Simulation summary

We ran DFT (PBEsol) on monoclinic barium bismuth tantalum oxide Ba₂BiTaO₆ (#12) and found that its d_min(O–first shell) is 1.996 angstrom and its distance from oxygen to the furthest atom in its first coordination sphere is 1.996 angstrom.

We ran DFT (r2SCAN) on monoclinic ytterbium indium oxide YbIn₂O₄ (#12) and found that its d_min(O–first shell) is 1.987 angstrom and its distance from oxygen to the furthest atom in its first coordination sphere is 2.302 angstrom.

We ran DFT (r2SCAN) on monoclinic ZnTa₂O₆ (zinc tantalate) (#5) and found that its d_min(O–first shell) is 1.803 angstrom and its distance from oxygen to the furthest atom in its first coordination sphere is 2.169 angstrom.

We ran r²SCAN+D3(BJ) on monoclinic ZrMo₂O₈ (zirconium(IV) molybdate) (#12) and found that its d_min(O–first shell) is 1.717 angstrom and its distance from oxygen to the furthest atom in its first coordination sphere is 1.795 angstrom.

When KTlO (C2/m) is calculated with hybrid DFT (HSE06), the d_min(O–first shell) is 2.329 angstrom and the distance from oxygen to the furthest atom in its first coordination sphere is 2.759 angstrom.

When monoclinic F2 O9 Pb2 Ti4 (#12) is calculated with DFT (r2SCAN), the d_min(O–first shell) is 1.773 angstrom and the distance from oxygen to the furthest atom in its first coordination sphere is 2.073 angstrom.

When monoclinic zirconium molybdenum tungsten oxide ZrMoWO₈ (#8) is calculated with DFT (PBEsol), the d_min(O–first shell) is 1.760 angstrom and the distance from oxygen to the furthest atom in its first coordination sphere is 1.819 angstrom.

When monoclinic tantalum niobium oxide TaNbO₅ (#8) is calculated with hybrid DFT (HSE06), the d_min(O–first shell) is 1.822 angstrom and the distance from oxygen to the furthest atom in its first coordination sphere is 2.085 angstrom.

When monoclinic lead hafnium zirconium oxide Pb₂Hf₂ZrO₈ (#12) is calculated with DFT (r2SCAN), the d_min(O–first shell) is 2.045 angstrom and the distance from oxygen to the furthest atom in its first coordination sphere is 2.347 angstrom.

We ran DFT (r2SCAN) on thortveitite-type magnesium diarsenate and found that its d_min(O–first shell) is 1.681 angstrom and its distance from oxygen to the furthest atom in its first coordination sphere is 1.714 angstrom.

We ran hybrid DFT (HSE06) on monoclinic Nb₂O₅ (diniobium pentoxide) (#12) and found that its d_min(O–first shell) is 1.805 angstrom and its distance from oxygen to the furthest atom in its first coordination sphere is 1.898 angstrom.

When Ba2ZnSeO6 (Fm-3m) (+2.4% uniaxial strain along [001]) is calculated with DFT (r2SCAN) (remark: doubtful), the d_min(O–first shell) is 1.830 angstrom.

When C15H7Cl2N4O2 (P21/c) is calculated with r²SCAN+D3(BJ), the d_min(O–first shell) is 1.233 angstrom and the distance from oxygen to the furthest atom in its first coordination sphere is 1.236 angstrom.

When monoclinic O6 Sb2 Sn1 (#15) is calculated with DFT (r2SCAN) (remark: doubtful: two programs disagree under PBEsol), the d_min(O–first shell) is 1.908 angstrom.

When orthorhombic SeO₂ (selenious anhydride) (#26) (biaxially strained by -1.5% in the (100) plane) is calculated with HSE06+D3 (remark: doubtful: two programs disagree under rev-vdW-DF2), the d_min(O–first shell) is 1.618 angstrom.

When Mg3SnSi2O8 (C2/m) is calculated with hybrid DFT (HSE06), the d_min(O–first shell) is 1.624 angstrom and the distance from oxygen to the furthest atom in its first coordination sphere is 1.661 angstrom.

We ran hybrid DFT (HSE06) on monoclinic potassium zirconium titanium oxide K₂ZrTiO₆ (#8) and found that its d_min(O–first shell) is 1.438 angstrom and its distance from oxygen to the furthest atom in its first coordination sphere is 2.121 angstrom.

When monoclinic C₁₀H₁₀O₂S₂ (#15) is calculated with HSE06+D3, the d_min(O–first shell) is 1.353 angstrom and the distance from oxygen to the furthest atom in its first coordination sphere is 1.420 angstrom.

When monoclinic C₁₈H₁₀Br₂N₂O₄ (#14) (at 1 gigapascals) is calculated with r²SCAN+D3(BJ) (remark: doubtful: the cell's symmetry or starting geometry may have kept it from a lower structure), the d_min(O–first shell) is 1.234 angstrom and the distance from oxygen to the furthest atom in its first coordination sphere is 1.255 angstrom.

We ran hybrid DFT (HSE06) on monoclinic barium strontium tungsten oxide Ba₂SrWO₆ (#12) and found that its d_min(O–first shell) is 1.925 angstrom and its distance from oxygen to the furthest atom in its first coordination sphere is 1.927 angstrom.

When monoclinic C₆H₆N₂O₄S (#9) is calculated with HSE06+D3, the d_min(O–first shell) is 1.223 angstrom and the distance from oxygen to the furthest atom in its first coordination sphere is 1.424 angstrom.

We ran DFT (r2SCAN) on moganite (SiO2) (C2/c) and found that its d_min(O–first shell) is 1.611 angstrom and its distance from oxygen to the furthest atom in its first coordination sphere is 1.622 angstrom.

We ran r²SCAN+rVV10 on monoclinic Sn₃O₄ (tritin tetraoxide) (#14) and found that its d_min(O–first shell) is 2.066 angstrom and its distance from oxygen to the furthest atom in its first coordination sphere is 2.115 angstrom.

We ran hybrid DFT (HSE06) on monoclinic As2 O8 Pb1 Ti1 (#12) and found that its d_min(O–first shell) is 1.658 angstrom and its distance from oxygen to the furthest atom in its first coordination sphere is 1.884 angstrom.